Relaxed structures from a DFT study of the gas-phase ligand exchange RuHCl3 + BH3 → RuH2Cl2 + BH2Cl

They can include metastable forms and fragments. Learned potentials proposed many of the starting structures.

The products' complex (1 B, 3 Cl, 4 H and 1 Ru atoms, singlet), relaxed in ωB97X-D3(BJ):
9
pbc="F F F"
Ru -0.39 0.314 0.449
Cl -0.212 2.564 0.616
Cl -2.633 0.344 0.836
Cl 0.096 -2.133 0.813
H -0.885 0.078 -1.034
B 1.064 -0.928 -0.124
H 1.357 0.232 0.48
H 1.785 -1.274 -1.002
H -0.181 0.802 -1.035

The reactants' complex (1 B, 3 Cl, 4 H and 1 Ru atoms, singlet), relaxed in ωB97X-D3(BJ):
9
pbc="F F F"
Ru -0.445 -0.78 0.064
Cl -0.228 -2.825 0.875
Cl -2.097 0.019 1.264
Cl -0.521 -1.146 -2.097
H 0.982 -0.23 0.544
B 0.676 1.088 -0.063
H -0.524 0.855 -0.545
H 0.656 1.823 0.879
H 1.501 1.196 -0.921
